Within r2SCAN meta-GGA, an As dangling bond (backed by two Ga and one Al) with S in place of the As near the interface of Al2O3 on As-terminated GaAs(001) (depth 1.0 Å in GaAs from interface 2, between its lower As-terminated (001) face and Al2O3) (remark: one site in one model; one charge is only metastable; the carrier is trapped on other atoms nearby; the same calculation in HSE06 missed its lab check) is found to have a transition level above valence band of GaAs (+1/0) of -0.11 eV.